Calculated properties

Q: What does TM give for a (110) slab of Ga₂ZrHf (I4₁md, #109) (slab thickness = 4.1 Å) (remark: doubtful)?
A: The work function Φ is 4.5 eV.